AlGaN<sub>5</sub>Sc<sub>3</sub> (space group R3m) by GGA-PBEsol => electron effective mass 0.32 m0
Ba<sub>2</sub>N<sub>4</sub>TiZr (space group P4mm) by DFT-LDA => electron effective mass 0.24 m0
AgCaIS (space group R-3m) by rVV10 => electron effective mass 0.32 m0
SrB2HfO6 (space group R-3c) by AM05 => electron effective mass 1.42 m0